First-principles data

We ran r²SCAN on ScOs3B4 in Cmcm and found that its net moment is 0.00 μB per atom.
We ran r2SCAN+rVV10 on CeBi₃O₄Br₄ in #25 and found that its energy of formation is -1.77 eV per atom.
We ran r2SCAN+rVV10 with independent particles and HSE06's gap, at 1550 nm on tetragonal cuprous mercuric iodide (Cu$_2$HgI$_4$) in I-42m (gap: HSE06, wavelength: 1550, thickness: 500) and found that its refractive index at 1550 nm, if that lies below the direct gap is 2.47 and its birefringence at 1550 nm, if that lies below the direct gap is 0.012.
We ran r²SCAN on tetragonal KBC$_4$N$_4$ in I4$_1$/a and found that its energy of formation is -0.03 eV per atom.